Calculated properties

Q: What does r²SCAN give for the (0001) face of SrPtSbO6 [P312, no. 149] (half a layer of Sr termination above 3 O)?
A: The E_vac − E_F is 3.82 eV.

Q: What does r²SCAN give for the (1 0 0) face of HfPd [Pm-3m, no. 221] (Pd termination above Hf)?
A: The E_vac − E_F is 4.49 eV.

Q: What does r²SCAN give for the (1 1 0) face of V4C3 [Cmmm, no. 65] (C termination above 2 V)?
A: The E_vac − E_F is 5.79 eV.

Q: What does r²SCAN give for the (10-11) face of AlTi4N3 MAX phase (Ti termination above TiN)?
A: The E_vac − E_F is 3.90 eV.